DFT results

Within HSE06 hybrid DFT, SnSiGe₂ (space group Pmc2₁) is found to have a theoretical minimum direct band gap of 0.399 eV.

Al_{B} (site 1 of 3) in YB₄ (yttrium boride) (space group P4/mbm) (1 in 32) was studied in r2SCAN+SOC, where its mean density of states in a window of roughly ±0.4 eV centred on E_F equals 0.122 states/eV per atom.

Within r2SCAN meta-GGA, BaNiGe (barium nickel germanide) (space group Pnma) is found to have an enthalpy of formation of -0.55 eV atom⁻¹.

The (100) surface of Rh6CoPt2 (space group C2/m) (21.6 Å film) was studied in r2SCAN+rVV10 (remark: doubtful: it includes the strain energy of another functional's geometry), where its surface energy equals 3.03 J m⁻².

Within DFT (PBEsol), Sr2Cu3S2O3 (space group Imm2) is found to have a volume of 15.3 Å³ per atom.

Within r2SCAN+SOC, neutral V_{Y} (12-fold site) in Y₂Pt₅Si₂ (yttrium platinum silicide) (space group P4/mmm) (36-atom cell, from the pure elements) (remark: doubtful: it includes the strain energy of another functional's geometry) is found to have a formation energy E_f of 4.88 eV.

Within r2SCAN meta-GGA, neutral Cᵢ in V₆RhPd intermetallic (space group Pm-3) (32-atom cell) is found to have a mean density of states in a window of roughly ±0.4 eV centred on E_F of 1.044 states/eV per atom.

Within DFT (PBEsol), the (100) facet of Np₂Pt₂In intermetallic (space group P4/mbm) (3.8 Å film) is found to have a work function of 3.49 eV.

Within HSE06 hybrid DFT, the (001) facet of Ag₈Sn intermetallic (space group I4/mmm) (8.1 Å film) (remark: doubtful) is found to have a mean density of states in a window of roughly ±0.2 eV centred on E_F of 0.181 states/eV per atom.

Within SevenNet-0 (machine-learned potential), F_{B} in Ba₂Pd₆BAs (space group R-3m) (1 in 4) is found to have a substitution energy E_sub of -0.60 eV.

Within PET-MAD-S 1.6 (machine-learned potential), the (010) surface of MgCN2 (space group Pnma) (4.9 Å film) is found to have a surface energy of 0.86 J m⁻².

In₄Te₃S (space group Fmm2) was studied in r2SCAN-L (remark: doubtful: the gap is so narrow that the bands may be inverted), where its orientationally averaged effective hole mass (harmonic average) equals 0.339 m_e.

Within PET-OMAD-S (machine-learned potential), La₂Pt₂Au intermetallic (space group P4/mbm) is found to have an elastic constant C44 of 33.08 GPa, a polycrystalline Poisson's ratio ν (Hill average) of 0.374, a v_L (polycrystal) of 3.126 km s⁻¹, a v_t (polycrystal) of 1.403 km s⁻¹ and a Debye temperature Θ_D from the average sound velocity of 165.0 K.

Within MACE-MPA-0 (machine-learned potential), the (10-10) facet of Ti₅In intermetallic (space group P-62m) (17.5 Å film) is found to have a surface energy of 1.89 J m⁻².

Within HSE06 hybrid DFT, the (11-20) surface of VMoN2 (space group P-6m2) (5.6 Å film) is found to have a theoretical band gap of 0.00 eV.

Within PET-MAD-S 1.6 (machine-learned potential), a neutral Ba vacancy (4-fold site) in Ba2Ag (space group P31m) (27-atom cell, Ba-rich) is found to have a formation energy E_f of 0.93 eV.